With hybrid DFT (HSE06), we obtain for MoWSe6 [C2/m] a volume of 21.5 Å³/atom.
With DFT (r2SCAN), we obtain for Ba₅SrSe₂Te₄ [C2/m] a volume of 40.6 Å³/atom.
With PET-OMat-S (machine-learned potential), we obtain for ZnAl₂SnAs₄ [I4̄2m] a volume of 24.8 Å³/atom.
With SOGGA, we obtain for Sr₃NiO₄ [R3̄c] a volume of 15.1 Å³/atom.
Calculations on MgCdSTe [R3m] with DFT (PBEsol) yield a volume of 28.2 Å³/atom.
With PET-MAD-S 1.6+D3(BJ) (machine-learned potential), we obtain for SrMg2P2 [P-3m1] (+2.4% uniaxial strain along [0001]) a volume of 23.1 Å³/atom.
With hybrid DFT (HSE06), we obtain for MnAlSi [Pnma] a volume of 11.7 Å³/atom.
With hybrid DFT (HSE06), we obtain for Cu₂CdSiSeTe₃ [Cm] (uniaxial strain ∥ [100]: -2%) a volume of 26.6 Å³/atom.
With DFT (LDA), we obtain for ordered Al₀.₅In₀.₅N [Pmn2₁] a volume of 12.4 Å³/atom.
Calculations on Ni₄SnSiO₈ [F4̄3m] (P = 2 GPa) with LDA+U yield a volume of 9.5 Å³/atom.
Calculations on HfTi4Mn [C2/m] with DFT (r2SCAN) yield a volume of 16.6 Å³/atom.
Calculations on KInS [P2₁/m] (biaxial ε∥ = +3%, (001) plane) with DFT (PBEsol) yield a volume of 30.0 Å³/atom.
With SOGGA, we obtain for Ge₅Si [I4̄m2] (biaxial ε∥ = +1.6%, (001) plane) a volume of 22.4 Å³/atom.
Calculations on Pd₃Cu₂AuIn₆ [R3̄] with DFT (LDA) yield a volume of 19.4 Å³/atom.
With DFT (r2SCAN), we obtain for Li₂PdIn [F4̄3m] a volume of 16.1 Å³/atom.
With DFT (LDA), we obtain for AlGaSSe2 [Cc] a volume of 26.0 Å³/atom.